First-principles data

compound	symmetry	case	functional	E_vac − E_F [eV]
LaPdCuGa intermetallic	R3m	(112̄0) face, t_film = 8.7 Å	AM05	3.4
scandium germanide ScGe	Pnma	(001) face, t_film = 10.8 Å	DFT-HSE06	3.8
MgScCu₂ intermetallic	-	thin (101̄0)-oriented layer, thickness ≈ 11 Å, indices referred to the ordered cell, Au substituted for the outermost Cu	DFT-HSE06	3.9
zirconium titanium vanadium carbide ZrTi₃V₂C₆	C2/m	(100) face, t_film = 13.7 Å	DFT-HSE06	4.3